Computed values

* TbH2Br (space group #166): r2SCAN+rVV10 (remark: 4f levels left out) E_exf per unit area 15.3 meV/Å^2, energy per atom required to isolate a layer from the bulk 23 meV/atom, single-layer ionisation potential 5.41 eV, electron affinity EEA of the free-standing monolayer 3.32 eV
* α-MgSO4, Cu replacing Mg: r2SCAN with HSE06 band edges PL band width W(300 K) for hole capture by the -1 state 0.75 eV
* beta-Ga2O3 (space group C2/m), N on O's site next to Zr on Ga's site: r2SCAN meta-GGA Eb (N_O[+1] + Zr_Ga[+1] → (N_O-Zr_Ga)[+2], energy released on pairing) -0.57 eV, Eb (N_O[0] + Zr_Ga[+1] → (N_O-Zr_Ga)[+1], energy released on pairing) -0.36 eV, Eb (N_O[-1] + Zr_Ga[+1] → (N_O-Zr_Ga)[0], energy released on pairing) 0.40 eV
* InGaZnO4 (space group #10), defect pair of W replacing In and a vacancy on the Zn sublattice, ordered alloy: HSE06 hybrid DFT (+1/+2) level relative to the valence band maximum 0.36 eV, (+1/+2) level's depth below the conduction band minimum 2.63 eV, (0/+1) level relative to the valence band maximum 2.75 eV, donor ionization energy (0/+1) 0.23 eV
* Ca5Rh2 (space group C2/c), (001) surface, ending in Ca over Ca and CaRh: r2SCAN meta-GGA workfunction 2.65 eV
* Sc4GeTe3 (space group #65), (110) surface plane, top layer half a layer of Te, then 2 Sc: r2SCAN meta-GGA mean in-plane tensile surface stress 0.5 N/m
* Ba3SnP3 (space group #14), (010) surface plane, top layer Sn, then P: r2SCAN+rVV10 surface energy γ 0.68 J m-2
* TiSn2O4 (space group #135), Ti-on-Sn antisite: r2SCAN with HSE06 band edges (remark: further charges may be stable) number of unpaired electrons in the +2 charge state 0.00, number of unpaired electrons in the +1 charge state 1
* NiAs-type BaO (space group P63/mmc): r2SCAN meta-GGA cell volume per atom 20.5 Å3/atom
* Al2O3, interstitial Cu (Cu_i) diffusion, θ-phase, q=+1: CCSD(T) embedded in RPA+ (remark: In this method r2SCAN's two structures are level within 0.03 eV, so they probably aren't its own minimum and saddle, and its own barrier may be higher; this method missed its lab check) diffusion barrier along [0 1 0] 0.02 eV
* ZrTaO4 (space group #14), (010) surface plane, top layer O, then O and ZrTa: r2SCAN meta-GGA surface energy γ 0.92 J m-2
* Ba3SrTa2O9 (space group #164), (01-11) surface plane, top layer Ba, then O, from the bulk band edges: r2SCAN meta-GGA electron affinity (EA) 0.13 eV